First-principles data

wurtzite Al0.67Sc0.33N with substitutional Zn on 18.8% of cations, charge-compensated by N vacancies on 6.25% of the N sublattice (stress-free, one quasi-random Al23Sc16Zn9N45 cell, single domain) was studied in r2SCAN+rVV10 (remark: not checked against measurements), where its e33 equals 2.39 C m⁻², its e31 equals -0.53 C m⁻², its e15 equals -0.16 C m⁻² and its clamped-film piezoelectric coefficient e31,f equals -2.23 C m⁻².

O-deficient orthorhombic Pca2_1 Hf0.5Zr0.5O2 with uncompensated vacancies on 3.12% of the O sites ((111) film at 0% biaxial strain, one quasi-random Hf16Zr16O62 cell, single domain, axis 1 the long one and 3 along the polarization as counted from fluorite) was studied in r2SCAN+rVV10 (remark: not checked against measurements), where its e33 equals -1.85 C m⁻², its e31 equals -1.42 C m⁻², its e32 equals -1.59 C m⁻², its e15 equals -0.21 C m⁻² and its e24 equals 0.67 C m⁻².

Within GGA-PBEsol, wurtzite Al0.75Sc0.25N with Zr on 6.25% of the cation sites and compensating vacancies on 2.08% of the cation sites ((0001) film at -2% biaxial strain, one quasi-random Al32Sc12Zr3N48 cell, single domain) (remark: not checked against measurements) is found to have an e33 of 2.40 C m⁻², an e31 of -0.75 C m⁻², an e15 of -0.37 C m⁻² and a clamped-film piezoelectric coefficient e31,f of -2.15 C m⁻².

Within r2SCAN+rVV10, calcium-doped wurtzite ZnO (25% of cation sites) (stress-free, one quasi-random Zn36Ca12O48 cell, single domain) (remark: not checked against measurements) is found to have an e33 of 1.83 C m⁻², an e31 of -0.64 C m⁻², an e15 of -0.45 C m⁻² and a clamped-film piezoelectric coefficient e31,f of -2.01 C m⁻².

wurtzite ZnO with Mg on 4.17% of the cation sites (stress-free, one quasi-random Zn46Mg2O48 cell, single domain) was studied in LDA (remark: not checked against measurements), where its e33 equals 1.33 C m⁻², its e31 equals -0.69 C m⁻², its e15 equals -0.53 C m⁻² and its clamped-film piezoelectric coefficient e31,f equals -1.38 C m⁻².

Pca2_1 HfO2:(Gd,Ge) with 12.5% Gd and 6.25% Ge on the cation sublattice and 3.12% charge-compensating V_O on the O sublattice (stress-free, one quasi-random Hf26Gd4Ge2O62 cell, single domain, axis 1 the long one and 3 along the polarization as counted from fluorite) was studied in HSE (remark: not checked against measurements), where its e33 equals -0.57 C m⁻², its e31 equals -0.49 C m⁻², its e32 equals -0.65 C m⁻², its e15 equals 0.15 C m⁻² and its e24 equals 0.87 C m⁻².

Within r²SCAN, strontium-doped Hf0.5Zr0.5O2 in the polar Pca2_1 phase, Sr on 3.12% of cation sites with compensating V_O on 1.56% of O sites ((111) film at -1% biaxial strain, one quasi-random Zr16Hf15SrO63 cell, single domain, axis 1 the long one and 3 along the polarization as counted from fluorite) (remark: not checked against measurements) is found to have an e33 of -1.49 C m⁻², an e31 of -1.46 C m⁻², an e32 of -1.74 C m⁻², an e15 of -0.23 C m⁻² and an e24 of 0.63 C m⁻².

yttrium-doped wurtzite Al0.75Sc0.25N (16.7% of cation sites) ((0001) film at -2% biaxial strain, one quasi-random Al28Sc12Y8N48 cell, single domain) was studied in GGA-PBEsol (remark: not checked against measurements), where its e33 equals 2.12 C m⁻², its e31 equals -0.79 C m⁻², its e15 equals -0.47 C m⁻² and its clamped-film piezoelectric coefficient e31,f equals -2.12 C m⁻².

the polar Pca2₁ phase of HfO2 with 12.5 cat.% In and 12.5 cat.% Ta (stress-free, one quasi-random Hf24In4Ta4O64 cell, single domain, axis 1 the long one and 3 along the polarization as counted from fluorite) was studied in r2SCAN+rVV10 (remark: not checked against measurements), where its e33 equals -1.53 C m⁻², its e31 equals -2.16 C m⁻², its e32 equals -1.50 C m⁻², its e15 equals -0.32 C m⁻² and its e24 equals 0.61 C m⁻².

w-Al0.75Sc0.25N with 12.5% Ti and 4.17% compensating vacancies on the cation sublattice (stress-free, one quasi-random Al28Sc12Ti6N48 cell, single domain) was studied in GGA-PBEsol (remark: not checked against measurements; functionals disagree widely), where its e33 equals 4.34 C m⁻².

Zn-Ti co-doped wurtzite GaN with 16.7% Zn and 16.7% Ti on the cation sites (stress-free, one quasi-random Ga32Zn8Ti8N48 cell, single domain) was studied in r2SCAN+rVV10 (remark: not checked against measurements), where its e33 equals 0.97 C m⁻², its e31 equals -0.42 C m⁻², its e15 equals -0.23 C m⁻² and its clamped-film piezoelectric coefficient e31,f equals -0.76 C m⁻².

w-Zn0.67Mg0.33O with 4.17% Y and 2.08% compensating vacancies on the cation sublattice (stress-free, one quasi-random Zn29Mg16Y2O48 cell, single domain) was studied in r2SCAN+rVV10 (remark: not checked against measurements), where its e33 equals 1.69 C m⁻², its e31 equals -0.57 C m⁻², its e15 equals -0.41 C m⁻² and its clamped-film piezoelectric coefficient e31,f equals -1.63 C m⁻².

Ca-Ta co-doped wurtzite AlN with 8.33% Ca and 4.17% Ta on the cation sites (stress-free, one quasi-random Al42Ca4Ta2N48 cell, single domain) was studied in HSE (remark: not checked against measurements), where its e33 equals 1.69 C m⁻², its e31 equals -0.58 C m⁻², its e15 equals -0.33 C m⁻² and its clamped-film piezoelectric coefficient e31,f equals -1.25 C m⁻².

gadolinium-doped wurtzite GaN (16.7% of cation sites) ((0001) film at -1% biaxial strain, one quasi-random Ga40Gd8N48 cell, single domain) was studied in r2SCAN+rVV10 (remark: not checked against measurements), where its e33 equals 0.99 C m⁻², its e31 equals -0.61 C m⁻², its e15 equals -0.43 C m⁻² and its clamped-film piezoelectric coefficient e31,f equals -0.99 C m⁻².

Within LDA, wurtzite GaN with Sc on 50% of the cation sites ((0001) film at 0% biaxial strain, one quasi-random Ga24Sc24N48 cell, single domain) (remark: not checked against measurements) is found to have an e33 of 3.08 C m⁻², an e31 of -0.67 C m⁻², an e15 of -0.21 C m⁻² and a clamped-film piezoelectric coefficient e31,f of -3.72 C m⁻².

HfO2 in the polar orthorhombic Pca2_1 structure with Ta replacing 12.5% of the cations and 3.12% of the cation sites left empty for charge compensation (stress-free, one quasi-random Hf27Ta4O64 cell, single domain, axis 1 the long one and 3 along the polarization as counted from fluorite) was studied in r2SCAN+rVV10 (remark: not checked against measurements), where its e33 equals -1.58 C m⁻², its e31 equals -1.98 C m⁻², its e32 equals -1.87 C m⁻², its e15 equals -0.21 C m⁻² and its e24 equals 0.48 C m⁻².

indium-doped wurtzite GaN (33.3% of cation sites) ((0001) film at 0% biaxial strain, one quasi-random Ga32In16N48 cell, single domain) was studied in r2SCAN+rVV10 (remark: not checked against measurements), where its e33 equals 0.98 C m⁻², its e31 equals -0.51 C m⁻², its e15 equals -0.37 C m⁻² and its clamped-film piezoelectric coefficient e31,f equals -0.81 C m⁻².

magnesium-doped HfO2 in the polar Pca2_1 phase, Mg on 6.25% of cation sites with compensating V_O on 3.12% of O sites ((001) film at +2% biaxial strain, one quasi-random Hf30Mg2O62 cell, single domain, axis 1 the long one and 3 along the polarization as counted from fluorite) was studied in r2SCAN+rVV10 (remark: not checked against measurements), where its e33 equals -1.40 C m⁻², its e31 equals -2.01 C m⁻², its e32 equals -1.33 C m⁻², its e15 equals -0.31 C m⁻² and its e24 equals 0.45 C m⁻².

Within GGA-PBEsol, wurtzite AlN with Y on 16.7% of the cation sites, with the dopants filling whole columns along c (stress-free, Al40Y8N48 cell, single domain) (remark: not checked against measurements) is found to have an e33 of 1.82 C m⁻², an e31 of -0.71 C m⁻², an e15 of -0.41 C m⁻² and a clamped-film piezoelectric coefficient e31,f of -1.40 C m⁻².

Within LDA, polar orthorhombic (Pca21) ZrO2 with Pb on 9.38% of the cation sites and compensating vacancies on 4.69% of the O sites (stress-free, one quasi-random Zr29Pb3O61 cell, single domain, axis 1 the long one and 3 along the polarization as counted from fluorite) (remark: not checked against measurements) is found to have an e33 of -1.98 C m⁻², an e31 of -1.19 C m⁻², an e32 of -2.57 C m⁻², an e15 of -0.16 C m⁻² and an e24 of 0.71 C m⁻².

Within r2SCAN+rVV10, Ca-Ti co-doped wurtzite AlN with 16.7% Ca and 16.7% Ti on the cation sites ((0001) film at 0% biaxial strain, one quasi-random Al32Ca8Ti8N48 cell, single domain) (remark: not checked against measurements) is found to have an e33 of 1.49 C m⁻², an e31 of -0.59 C m⁻², an e15 of -0.29 C m⁻² and a clamped-film piezoelectric coefficient e31,f of -1.29 C m⁻².

gadolinium-doped HfO2 in the polar Pca2_1 phase, Gd on 6.25% of cation sites with compensating V_O on 1.56% of O sites ((111) film at -2% biaxial strain, one quasi-random Hf30Gd2O63 cell, single domain, axis 1 the long one and 3 along the polarization as counted from fluorite) was studied in GGA-PBEsol (remark: not checked against measurements), where its e33 equals -1.61 C m⁻², its e31 equals -0.97 C m⁻², its e32 equals -1.43 C m⁻², its e15 equals -0.11 C m⁻² and its e24 equals 0.74 C m⁻².

Within LDA, w-Zn0.67Mg0.33O with 2.08% Sn and 2.08% compensating vacancies on the cation sublattice (stress-free, one quasi-random Zn30Mg16SnO48 cell, single domain) (remark: not checked against measurements; linear only in small strains; functionals disagree widely) is found to have an e33 of 2.82 C m⁻².

Be-Ge co-doped wurtzite GaN with 8.33% Be and 8.33% Ge on the cation sites (stress-free, one quasi-random Ga40Be4Ge4N48 cell, single domain) was studied in LDA (remark: not checked against measurements), where its e33 equals 0.72 C m⁻², its e31 equals -0.44 C m⁻², its e15 equals -0.29 C m⁻² and its clamped-film piezoelectric coefficient e31,f equals -0.61 C m⁻².

Within GGA-PBEsol, lutetium-doped wurtzite GaN (33.3% of cation sites) ((0001) film at -2% biaxial strain, one quasi-random Ga32Lu16N48 cell, single domain) (remark: not checked against measurements) is found to have an e33 of 1.10 C m⁻², an e31 of -0.58 C m⁻², an e15 of -0.41 C m⁻² and a clamped-film piezoelectric coefficient e31,f of -1.12 C m⁻².

lutetium-doped wurtzite AlN (16.7% of cation sites) ((0001) film at 0% biaxial strain, one quasi-random Al40Lu8N48 cell, single domain) was studied in GGA-PBEsol (remark: not checked against measurements), where its e33 equals 1.93 C m⁻², its e31 equals -0.72 C m⁻², its e15 equals -0.33 C m⁻² and its clamped-film piezoelectric coefficient e31,f equals -1.59 C m⁻².

Zn-Si co-doped wurtzite Al0.75Sc0.25N with 2.08% Zn and 2.08% Si on the cation sites (stress-free, one quasi-random Al34Sc12SiZnN48 cell, single domain) was studied in GGA-PBEsol (remark: not checked against measurements), where its e33 equals 2.25 C m⁻², its e31 equals -0.72 C m⁻², its e15 equals -0.30 C m⁻² and its clamped-film piezoelectric coefficient e31,f equals -1.96 C m⁻².

Within LDA, polar orthorhombic (Pca21) HfO2 with Te on 3.12% of the cation sites (stress-free, one quasi-random Hf31TeO64 cell, single domain, axis 1 the long one and 3 along the polarization as counted from fluorite) (remark: not checked against measurements) is found to have an e33 of -1.34 C m⁻², an e31 of -1.32 C m⁻², an e32 of -1.32 C m⁻², an e15 of -0.19 C m⁻² and an e24 of 0.67 C m⁻².

Within r2SCAN+rVV10, lutetium-doped wurtzite AlN (33.3% of cation sites) ((0001) film at +1% biaxial strain, one quasi-random Al32Lu16N48 cell, single domain) (remark: not checked against measurements) is found to have an e33 of 2.43 C m⁻², an e31 of -0.72 C m⁻², an e15 of -0.24 C m⁻² and a clamped-film piezoelectric coefficient e31,f of -2.16 C m⁻².

Within LDA, layer-ordered wurtzite AlN with Y on 25% of cation sites, all in every second (0001) cation layer (stress-free, Al36Y12N48 cell, single domain) (remark: not checked against measurements) is found to have an e33 of 1.61 C m⁻², an e31 of -0.56 C m⁻², an e15 of -0.51 C m⁻² and a clamped-film piezoelectric coefficient e31,f of -1.30 C m⁻².

Within GGA-PBEsol, polar orthorhombic (Pca21) ZrO2 with La on 6.25% of the cation sites and compensating vacancies on 1.56% of the O sites ((001) film at -3% biaxial strain, one quasi-random Zr30La2O63 cell, single domain, axis 1 the long one and 3 along the polarization as counted from fluorite) (remark: not checked against measurements; functionals disagree widely) is found to have an e33 of -0.48 C m⁻².

erbium-doped wurtzite GaN (16.7% of cation sites) (stress-free, one quasi-random Ga40Er8N48 cell, single domain) was studied in LDA (remark: not checked against measurements), where its e33 equals 1.34 C m⁻², its e31 equals -0.57 C m⁻², its e15 equals -0.33 C m⁻² and its clamped-film piezoelectric coefficient e31,f equals -1.12 C m⁻².